Calculated properties

## ordered Ga₀.₅Al₀.₅N (space group Pmn2₁, #31)
PBEsol results
longest N–neighbour distance in the first coordination sphere: 1.956 Å

## AsPRu (space group Pmn2₁, #31)
PBE results
calculated direct gap Eg,dir: 0.872 eV